DFT results

According to DFT (r2SCAN), a neutral Pt vacancy (14-fold site) in Pt3Ni5GeSi3 (Pm) (24-atom cell) has a density of states within about 0.4 eV of the Fermi level of 0.281 states/eV per atom.
According to hybrid DFT (HSE06), the $\mathrm{Mo_{V}}$ defect (site 2 of 2) in NbV$_4$B$_6$ (Cmmm, #65) (1 in 16) (remark: doubtful: it includes the strain energy of another functional's geometry) has a substitution energy of 0.79 eV.
At the SOGGA level, the neutral $\mathrm{V_{Si}}$ defect in BaGa$_3$Si (I4mm, #107) (45-atom cell) shows a density of states within about 0.4 eV of the Fermi level of 0.314 states/eV per atom.
According to hybrid DFT (HSE06), CsHg2TlTe4 (I222) has a median energy of the optical transitions of 4.201 eV.